[DFT-r2SCAN] Zn6Mg6Ca [P6/mmm]: electronic density of states at the Fermi level N(E_F) = 0.30 per eV per atom
[DFT-r2SCAN] FeMn2 [I4/mmm]: average atomic basin volume of manganese from Bader analysis = 13.5 Å3, average atomic basin volume of iron from Bader analysis = 13.9 Å3
[r2SCAN+rVV10] Sr2BaAs [R3m]: EFG tensor eigenvalue V_zz for Ba = 2.02 ×10²¹ V/m², EFG asymmetry parameter η at the Ba site = 0.00, unsigned quadrupole coupling constant (QCC) of Ba = 11.5 MHz, highest Ba NQR frequency = 5.77 MHz, EFG tensor eigenvalue V_zz for As = 7.31 ×10²¹ V/m², EFG asymmetry parameter η at the As site = 0.00
[r2SCAN+rVV10] KTbIn2Cl6 [R3]: ⟨q_Bader⟩(K) = 0.86 e, ⟨q_Bader⟩(Tb) = 2.12 e, ⟨q_Bader⟩(In) = 0.81 e, ⟨q_Bader⟩(Cl) = -0.77 e